DFT results

r²SCAN run on PtTe (R3̄m) finished: logarithmic mean energy of the phonons that couple in r2SCAN = 9.3 meV, London penetration depth without defects in r2SCAN = 40 nm, coherence length without defects in r2SCAN = 3631 nm, product of λ and the phonons' mean square energy in r2SCAN = 64 meV²
r2SCAN, for the best-conducting or the mean polarisation run on rocksalt yttrium monotelluride (remark: above a zero of ε1 at 2.34 eV that is too damped to count) finished: energy of the lowest plasmon for the best-conducting or the mean polarisation = 16.00 eV
r2SCAN+rVV10 run on GaSr₄Si₃ (Pmm2) finished: shear modulus = 33 GPa, Young's modulus = 80 GPa
r²SCAN run on La2MgIn8 (P4/mmm), (100) surface finished: surface energy = 0.73 J/m²